amorphous In-Ga-Zn oxide (In:Ga:Zn = 1:1:2), O atom (bonded to 1 Ga and 2 Zn at 1.82 to 2.03 Å), defect-free, quenched sample 3; r2SCAN with semicore states (remark: such values missed their lab check; a learned potential made the glass); electric quadrupole coupling constant C_Q of the O-17 nucleus 5.11 MHz
amorphous In-Ga-Zn oxide (In:Ga:Zn = 1:3:2), O atom (bonded to 2 Ga and 1 Zn; to 1 In, 1 Ga and 1 Zn without the defect; 3.68 Å from the defect) at interstitial H (charge -1; as a hydroxyl; nearest metals Ga at 2.4 Å, Ga at 2.4 Å, In at 2.6 Å, In at 2.6 Å and Ga at 3.0 Å); HSE06 on r2SCAN geometries (remark: such values missed their lab check; a learned potential made the glass; it may ionize in a larger cell; metals trap two of the electrons, and in HSE06 such forms are almost never as stable as charge +1; the sign means little, as η is near 1); electric quadrupole coupling constant C_Q of the O-17 nucleus -5.83 MHz
low-density amorphous InGaZnO₄ (5.24 g/cm³), O atom (bonded to 1 In and 2 Zn; 3.96 Å from the defect) at interstitial H (charge -1; as a hydroxyl; nearest metals Zn at 2.4 Å, Zn at 2.5 Å, Zn at 2.6 Å, In at 3.1 Å and Ga at 3.3 Å); HSE06 on r2SCAN geometries (remark: such values missed their lab check; a learned potential made the glass; metals trap two of the electrons, and in HSE06 such forms are almost never as stable as charge +1; includes a lasting rearrangement of the glass); electric quadrupole coupling constant C_Q of the O-17 nucleus 5.17 MHz
amorphous indium gallium zinc oxide with an atomic ratio of In:Ga:Zn = 5:1:6, O atom (bonded to 1 In and 3 Zn; 2.78 Å from the defect) at an O vacancy holding two H (charge 0; as two H on metals; the missing O was bonded to 3 In; nearest metals In at 2.0 Å, In at 2.4 Å, In at 2.5 Å, In at 2.6 Å and In at 3.1 Å); LAK on r2SCAN geometries (remark: such values missed their lab check; a learned potential made the glass; includes a lasting rearrangement of the glass); electric quadrupole coupling constant C_Q of the O-17 nucleus -1.93 MHz
amorphous In-Ga mixed oxide with a molar In-to-Ga ratio of 2:1, O atom (bonded to 2 In and 1 Ga; to 3 In without the defect; 3.73 Å from the defect) at interstitial H (charge +1; as a hydroxyl; nearest metals Ga at 2.3 Å, Ga at 2.5 Å, In at 2.7 Å, In at 3.1 Å and In at 3.3 Å); HSE06 on r2SCAN geometries (remark: such values missed their lab check; a learned potential made the glass; includes a lasting rearrangement of the glass); electric quadrupole coupling constant C_Q of the O-17 nucleus 5.53 MHz
amorphous indium gallium zinc oxide with an atomic ratio of In:Ga:Zn = 2:1:2, O atom (bonded to 1 In and 3 Zn; 3.27 Å from the defect) at an O vacancy (charge 0; the missing O was bonded to 1 In, 1 Ga and 2 Zn; nearest metals Zn at 1.6 Å, Ga at 1.8 Å, Zn at 1.8 Å, In at 2.9 Å and Zn at 3.4 Å); LAK on r2SCAN geometries (remark: such values missed their lab check; a learned potential made the glass); electric quadrupole coupling constant C_Q of the O-17 nucleus -1.72 MHz
amorphous In-Ga-Zn oxide (In:Ga:Zn = 3:1:1), O atom (bonded to 3 In and 1 Ga; 3.45 Å from the defect) at an O vacancy (charge 0; the missing O was bonded to 2 In and 2 Zn; nearest metals In at 1.8 Å, Zn at 2.0 Å, Zn at 2.1 Å, In at 2.4 Å and Zn at 3.2 Å); DFT (r2SCAN) (remark: such values missed their lab check; a learned potential made the glass); electric quadrupole coupling constant C_Q of the O-17 nucleus -1.66 MHz; quadrupole asymmetry parameter η 0.26
a-Ga₂O₃, O atom (bonded to 3 Ga; 2.96 Å from the defect) at interstitial H (charge -1; as H on metal; nearest metals Ga at 1.6 Å, Ga at 2.2 Å, Ga at 2.5 Å, Ga at 2.6 Å and Ga at 3.2 Å); LAK on r2SCAN geometries (remark: such values missed their lab check; a learned potential made the glass; usually not the lowest form at this charge; includes a lasting rearrangement of the glass); electric quadrupole coupling constant C_Q of the O-17 nucleus -4.76 MHz
amorphous indium gallium zinc oxide with an atomic ratio of In:Ga:Zn = 2:1:1, O atom (bonded to 4 In; 2.77 Å from the defect) at an O vacancy (charge +2; the missing O was bonded to 1 In and 2 Ga; nearest metals Ga at 2.3 Å, In at 2.5 Å, Ga at 2.6 Å, In at 3.1 Å and In at 3.6 Å); HSE06 on r2SCAN geometries (remark: such values missed their lab check; a learned potential made the glass); electric quadrupole coupling constant C_Q of the O-17 nucleus -2.02 MHz
amorphous In-Ga mixed oxide with a molar In-to-Ga ratio of 3:1, O atom (bonded to 4 In at 2.09 to 2.31 Å) (the higher in coupling of 2 such), quenched structure 1, no defects; DFT (r2SCAN) (remark: such values missed their lab check; a learned potential made the glass; the sign means little, as η is near 1); electric quadrupole coupling constant C_Q of the O-17 nucleus 2.26 MHz; quadrupole asymmetry parameter η 0.94
amorphous indium gallium zinc oxide with an atomic ratio of In:Ga:Zn = 5:1:3, O atom (bonded to 3 In and 1 Zn; 3.86 Å from the defect) at interstitial H (charge -1; as H on metal; nearest metals In at 1.8 Å, Ga at 2.0 Å, Ga at 2.6 Å, Zn at 2.8 Å and In at 3.4 Å); HSE06 on r2SCAN geometries (remark: such values missed their lab check; a learned potential made the glass; usually not the lowest form at this charge); electric quadrupole coupling constant C_Q of the O-17 nucleus 2.96 MHz
amorphous indium gallium zinc oxide with an atomic ratio of In:Ga:Zn = 1:1:4, O atom (bonded to 1 Ga and 3 Zn; 2.92 Å from the defect) at an O vacancy holding two H (charge 0; as two H on metals; the missing O was bonded to 2 Ga and 1 Zn; nearest metals Zn at 1.9 Å, Ga at 1.9 Å, Ga at 2.1 Å, Ga at 3.0 Å and Ga at 3.1 Å); DFT (r2SCAN) (remark: such values missed their lab check; a learned potential made the glass; includes a lasting rearrangement of the glass); electric quadrupole coupling constant C_Q of the O-17 nucleus -3.68 MHz; quadrupole asymmetry parameter η 0.13